1. AcAl2 (space group P6/mmm), (10-12) facet: r²SCAN vacuum work function 3.2 eV
2. CuAg14Sn (space group Pmmm): r²SCAN heat of formation 0.0 eV per atom
3. BeSiP2 (space group Pna21): r²SCAN+rVV10 mass density 2.48 g/cm³, energy relative to competing phases 13 meV atom⁻¹, cohesive energy 4.39 eV per atom
4. CsTl3Zn2B4O10 (space group P-1): r²SCAN mean atomic volume 16 A^3/atom
5. BaSr2Nb6F20 (space group Cc): r²SCAN calculated direct band gap 1.55 eV
6. Li2ZnSnTe4 (space group I-4): an optimally tuned hybrid (PBE-based, with a spin-orbit correction) min. direct gap minus E_g (optimally tuned hybrid DFT) 0.22 eV
7. Rb2UBr6 (space group P21/c): r²SCAN+U (remark: the magnetic order is undecided) largest atomic magnetic moment 1.96 μ_B, μ_0M_s 0.07 T, energetic preference for ferromagnetism over the lowest-lying alternative ordering 0.0 meV per magnetic atom
8. Na2IrN (space group Cmcm): r²SCAN magnetization M 0.0 μB/atom
9. Sc2ZrTaReOs3 (space group Pmm2): r²SCAN mass density 14.00 g/cm³, energy relative to competing phases 97 meV atom⁻¹, cohesive energy 7.16 eV per atom, total DOS at the Fermi energy 0.69 per eV per atom
10. In2SiO5 (space group P-1): HSE06 magnetization M 0.0 μB/atom
11. Mo2N (space group I41/amd): r²SCAN mass density 9.53 g/cm³, energy relative to competing phases 44 meV atom⁻¹, cohesive energy 5.67 eV per atom, total DOS at the Fermi energy 0.68 per eV per atom; vs experiment: density = 9.3 g/cm³ (β, tetragonal)
12. Ac2Pd6Si (space group Pmmn): LDA mean atomic volume 19 A^3/atom
13. Ti6O7N3 (space group Cm), (20-3) facet: r²SCAN surface energy γ 1.0 J/m2
14. TiSi2O6 (space group C2/c): r²SCAN calculated energy gap 4.7 eV
15. Bi2AlRhO6 (space group R3): HSE06 magnetization M 0.0 μB/atom
16. Zr2VMnGe2 (space group P-4m2): r²SCAN shear modulus G 74 GPa, Young's modulus E 186 GPa